Relaxed structures from a DFT study of atomic Cl adsorbed on Si-terminated CoSi2(111) precovered with 2.7 Me-amd per nm²

They can include metastable forms and reference structures, such as a clean host or a free molecule. Learned potentials proposed many of the starting structures, and made any amorphous part.

A slab (C16Co48H36N8Si96), relaxed in rev-vdW-DF2 with the first 72 atoms held:
204
Lattice="13.1029 0 0 -6.5515 11.3475 0 0 0 27.5" pbc="T T F"
Si 4.368 0 6
Si 10.919 0 6
Si 1.092 1.891 6
Si 7.643 1.891 6
Si -2.184 3.783 6
Si 4.368 3.783 6
Si 1.092 5.674 6
Si 7.643 5.674 6
Si -2.184 7.565 6
Si 4.368 7.565 6
Si -5.46 9.456 6
Si 1.092 9.456 6
Co 2.184 0 6.772
Co 8.735 0 6.772
Co -1.092 1.891 6.772
Co 5.46 1.891 6.772
Co 2.184 3.783 6.772
Co 8.735 3.783 6.772
Co -1.092 5.674 6.772
Co 5.459 5.674 6.772
Co -4.368 7.565 6.772
Co 2.184 7.565 6.772
Co -1.092 9.456 6.772
Co 5.459 9.456 6.772
Si 0 0 7.544
Si 6.551 0 7.544
Si 3.276 1.891 7.544
Si 9.827 1.891 7.544
Si 0 3.783 7.544
Si 6.551 3.783 7.544
Si -3.276 5.674 7.544
Si 3.276 5.674 7.544
Si 0 7.565 7.544
Si 6.551 7.565 7.544
Si -3.276 9.456 7.544
Si 3.276 9.456 7.544
Si 2.184 0 9.088
Si 8.735 0 9.088
Si -1.092 1.891 9.088
Si 5.46 1.891 9.088
Si 2.184 3.783 9.088
Si 8.735 3.783 9.088
Si -1.092 5.674 9.088
Si 5.459 5.674 9.088
Si -4.368 7.565 9.088
Si 2.184 7.565 9.088
Si -1.092 9.456 9.088
Si 5.459 9.456 9.088
Co 0 0 9.861
Co 6.551 0 9.861
Co 3.276 1.891 9.861
Co 9.827 1.891 9.861
Co 0 3.783 9.861
Co 6.551 3.783 9.861
Co -3.276 5.674 9.861
Co 3.276 5.674 9.861
Co 0 7.565 9.861
Co 6.551 7.565 9.861
Co -3.276 9.456 9.861
Co 3.276 9.456 9.861
Si 4.368 0 10.633
Si 10.919 0 10.633
Si 1.092 1.891 10.633
Si 7.643 1.891 10.633
Si -2.184 3.783 10.633
Si 4.368 3.783 10.633
Si 1.092 5.674 10.633
Si 7.643 5.674 10.633
Si -2.184 7.565 10.633
Si 4.368 7.565 10.633
Si -5.46 9.456 10.633
Si 1.092 9.456 10.633
Si 6.528 0.001 12.178
Si 13.088 0.002 12.184
Si 3.282 1.915 12.181
Si 9.816 1.877 12.17
Si 0.029 3.76 12.165
Si 6.547 3.767 12.182
Si 3.297 5.668 12.173
Si 9.786 5.675 12.164
Si 0.014 7.595 12.171
Si 6.572 7.583 12.186
Si 3.284 9.428 12.183
Si -3.285 9.478 12.17
Co 10.919 3.777 12.889
Co 1.116 5.681 12.898
Co -2.204 7.577 12.89
Co 4.329 11.334 12.947
Co 4.333 0.008 12.975
Co 1.111 1.864 12.984
Co 7.652 1.866 12.974
Co 4.367 3.806 13.001
Co 7.602 5.674 12.992
Co 4.4 7.53 12.957
Co -5.438 9.49 12.966
Co 1.11 9.485 12.979
Si -1.092 5.676 13.54
Si 12.004 1.891 13.648
Si 8.741 3.779 13.643
Si 5.457 1.891 13.665
Si 2.17 3.787 13.717
Si 2.198 7.57 13.69
Si 8.736 7.56 13.7
Si -1.098 9.463 13.655
Si 5.465 9.452 13.685
Si 2.188 0.011 13.829
Si 8.726 0.005 13.813
Si 5.457 5.657 13.838
Si 10.879 -0.001 15.233
Si -2.139 3.819 15.172
Si 1.102 5.711 15.182
Si -2.194 7.574 15.175
Si 4.314 0.029 15.312
Si 1.136 1.865 15.314
Si 7.655 1.863 15.303
Si 4.331 3.829 15.338
Si 7.589 5.648 15.322
Si 4.392 7.511 15.253
Si -5.407 9.48 15.259
Si 1.096 9.518 15.303
Co -1.056 5.742 15.767
Co -1.065 1.892 15.921
Co 5.45 1.919 15.922
Co 8.77 3.79 15.905
Co -1.113 9.48 15.925
Co 2.095 3.805 16.021
Co 8.748 7.502 16.015
Co 2.193 7.605 15.995
Co 5.478 9.448 15.978
Co 8.766 0.033 16.338
Co 5.41 5.675 16.367
Co -4.362 11.32 16.375
Si 13.001 0.013 16.582
Si 9.918 2.021 16.571
Si -0.018 7.576 16.582
Si 6.614 7.637 16.6
Si -3.21 9.319 16.638
Si 3.341 9.387 16.594
Si 6.5 0.02 16.71
Si 3.291 1.955 16.736
Si 6.601 3.746 16.702
Si -0.172 3.9 16.736
Si -3.129 5.615 16.692
Si 3.101 5.681 16.687
H 10.984 0.093 18.355
N 5.552 5.861 18.383
H 4.314 7.562 18.406
H 7.605 9.428 18.384
N 2.341 11.21 18.353
N -4.519 11.289 18.398
N 6.82 3.944 18.516
N -0.817 3.991 18.525
N -2.685 5.487 18.53
N 0.049 11.089 18.522
N 3.15 1.945 18.562
H 7.924 2.188 18.562
H 4.13 3.767 18.611
H -2.016 10.942 18.599
H 0.283 2.24 18.723
H 8.684 6.625 18.758
C -1.674 4.834 19.137
C 6.253 5.006 19.119
C 4.853 6.921 19.113
C -5.151 10.176 19.106
C 1.26 11.024 19.103
C 3.613 11.297 19.07
C 2.506 0.923 19.156
C 3.73 3.037 19.324
C 7.578 2.955 19.265
C -1.167 10.871 19.287
C -0.073 3.053 19.373
C -3.543 6.342 19.361
H -3.036 7.283 19.643
H 3.833 10.38 19.648
H 8.479 3.392 19.735
H 5.55 7.565 19.68
H -1.197 9.861 19.734
H -6.029 10.503 19.693
H 10.174 0.812 19.766
H 4.11 6.502 19.817
H -4.439 9.676 19.791
H 0.803 3.518 19.856
H 2.98 3.564 19.939
H 6.964 2.463 20.041
H 4.553 2.692 19.975
H 5.259 0.281 20.082
H -0.719 2.603 20.146
H 9.224 5.824 20.272
C -1.499 5.059 20.624
C 6.366 5.186 20.611
C 1.386 10.765 20.581
C 2.346 0.888 20.654
H 2.003 9.87 20.756
H 1.282 0.826 20.928
H -1.649 6.119 20.868
H 6.701 6.203 20.857
H -0.495 4.778 20.953
H 8.443 0.257 21.084
H 2.776 1.771 21.137
H 7.063 4.473 21.061
H 5.382 5.052 21.09
H 0.415 10.612 21.06
H -3.719 11.341 21.075
H -2.227 4.48 21.218
